{"compound": "interstitial O at the asymmetric 40.5° grain boundary (5 -14 3)/(-5 -13 6) (Σ23) in bcc Mo", "system": "site ranked 54 of 86 from the most stable by a learned potential, 0.66 solute atoms per nm²", "method": "GGA-PBEsol", "remark": "not checked against measurements", "segregation energy from its most stable site in bulk Mo (negative if bound) [eV]": -1.26}